Simulation summary

An O atom (bonded to 3 In and 1 Zn; 3.01 Å from the defect) at an O vacancy (charge 0; the missing O was bonded to 4 In; nearest metals In at 1.9 Å, In at 2.3 Å, In at 2.5 Å, In at 2.7 Å and Zn at 3.1 Å) in a-In-Zn-O (cation ratio In:Zn = 5:1) was studied in r2SCAN (remark: such values missed their lab check; a learned potential made the glass; it may ionize in a larger cell), where its ¹⁷O QCC (C_Q) equals 4.79 MHz and its EFG tensor asymmetry equals 0.15. An O atom (bonded to 2 Ga and 2 Zn at 1.81 to 2.48 Å) in a-Ga-Zn-O (cation ratio Ga:Zn = 1:1) (quenched structure 7, no defects) was studied in r2SCAN (remark: such values missed their lab check; a learned potential made the glass), where its ¹⁷O QCC (C_Q) equals 4.34 MHz and its EFG tensor asymmetry equals 0.55. An O atom (bonded to 1 In and 2 Ga; 2.62 Å from the defect) at an O vacancy holding one H (charge -1; as H on metal; the missing O was bonded to 2 In and 2 Ga; nearest metals Ga at 1.7 Å, Ga at 1.9 Å, In at 2.9 Å, In at 3.4 Å and In at 3.4 Å) in a-In–Ga–Zn–O with cation ratio In:Ga:Zn = 3:2:1 was studied in r2SCAN (remark: such values missed their lab check; a learned potential made the glass; it may ionize in a larger cell; metals trap two of the electrons, and in HSE06 such forms are almost never as stable as charge +1; includes a lasting rearrangement of the glass), where its ¹⁷O QCC (C_Q) equals 5.88 MHz and its EFG tensor asymmetry equals 0.19. Within HSE06 on r2SCAN geometries, an O atom (bonded to 3 Ga; 3.51 Å from the defect) at interstitial H (charge -1; as a hydroxyl; nearest metals Ga at 2.3 Å, Ga at 2.8 Å, Ga at 2.8 Å, Ga at 2.8 Å and Ga at 3.2 Å) in a-In-Ga-O (cation ratio In:Ga = 1:5) (remark: such values missed their lab check; a learned potential made the glass; the structure isn't a minimum in HSE06; metals trap two of the electrons, and in HSE06 such forms are almost never as stable as charge +1) is found to have a ¹⁷O QCC (C_Q) of 4.55 MHz.